Calculated properties

## solid Sn(C6H6NSe)(Me)2Cl (C6H6NSe has SMILES Cc1cccnc1[Se-]), molecular crystal, space group P21/c, 4 formula units per primitive cell
r2SCAN-D4//rev-vdW-DF2 results
remark: the same calculation in rev-vdW-DF2 missed its lab check on differences between like compounds
static sublimation energy (no vibrations): 103.8 kJ/mol
sublimation enthalpy at 298 K (estimated as the static energy minus 2RT): 98.8 kJ/mol
D4 dispersion part of the static sublimation energy: 58.2 kJ/mol

## clean TiN(100), reaction Mo(NtBu)2(NMe2)2 → Mo(NtBu)2(NMe2)* + NMe2* (Mo(NtBu)2(NMe2)2 = bis(tert-butylimido)bis(dimethylamido)molybdenum) at a full inhibitor layer of aniline (bound by aniline → C6H6N* + ½ H2; 4.5 per nm²), 1.78 nm² periodic slab, gas held at 10 Pa
transition-state theory on r2SCAN+rVV10 results
remark: not checked against measurements; from a constrained structure, not a true saddle; its electronic state is in doubt; the final products' energy is unknown; with estimated vibrations
log10 of the net rate per site in s⁻¹, ignoring competing reactions (150 °C): -64.6
log10 of the net rate per site in s⁻¹, ignoring competing reactions (250 °C): -53.7
log10 of the net rate per site in s⁻¹, ignoring competing reactions (350 °C): -46.2

## OH-terminated amorphous SiO2 (4.1 OH nm⁻²), band of the antisymmetric C-H stretch of CH3 bonded to C (6 modes per cell) at the reacting site after the step O-H* + Hf(NEtMe)4 → O-Hf(NEtMe)3* + HNEtMe, cell area 1.5 nm²
r2SCAN+rVV10 results
remark: such values missed their lab check in r2SCAN+rVV10; one small patch, and a learned potential made the glass; the product may have lower forms
harmonic wavenumber of the band's lowest mode: 3073 cm-1
harmonic wavenumber of the band's highest mode: 3117 cm-1

## N diffusion from a deeper to a shallower site at Ni/Si-terminated NiSi(111), axes b < a < c, the most weakly bound atom of an adsorbed layer of 5.2 N atoms/nm² (4 per cell), with the others left on the surface, from its most stable site up to 2.15 Å deep to that on the surface
RPBE + harmonic transition-state theory on rescaled rev-vdW-DF2 geometries and vibrations results
remark: not checked against measurements; the layer reconstructs the surface, and other reconstructions may be lower
log10 of the rate constant in s⁻¹ (200 °C): 9.7
log10 of the rate constant in s⁻¹ (300 °C): 10.3
log10 of the rate constant in s⁻¹ (400 °C): 10.7

## amorphous InGaZnO4 (cooled at 270 K/ps), Ga atom (bonded to 4 O; 3.40 Å from the defect) at an O vacancy holding one H (charge +1; as H on metal; the missing O was bonded to 1 In and 3 Zn; nearest metals Zn at 1.9 Å, Zn at 2.3 Å, In at 2.6 Å, Zn at 2.9 Å and Ga at 3.2 Å)
DFT (r2SCAN) results
remark: not checked against measurements; a learned potential made the glass; includes a lasting rearrangement of the glass; without the cell's charged background, about 0.2 eV higher per unit of positive charge; with the core hole its sign may differ
initial-state Ga 1s binding-energy shift (relative to its element's mean in the defect-free film): -0.52 eV
initial-state Ga 1s binding-energy shift (relative to the same atom without the defect): -0.43 eV

## vapor-phase elimination of atomic H from AsH2(CF3) to give AsH(CF3)
ωB97M-V//ωB97X-D3(BJ) results
remark: not checked against measurements
bond dissociation energy at 0 K: 3.11 eV

## (Mg, Mo) co-doped layered hexagonal AlN with 25% Mg and 8.33% Mo on the cation sites, layers held flat, fully relaxed, single Al32Mg12Mo4N48 SQS
r2SCAN+rVV10 results
effective coordination number of Al: 4.4
mean bond length of Al: 1.946 Å
effective coordination number of Mo: 4.3
mean bond length of Mo: 1.931 Å
effective coordination number of Mg: 4.8
mean bond length of Mg: 2.086 Å

## wurtzite ZnO with a Mg cation site fraction of 50% and every dopant column along c fully occupied, no external stress, supercell composition Zn24Mg24O48
r2SCAN+rVV10 results
remark: not checked against measurements
electromechanical coupling kt²: 15.4 %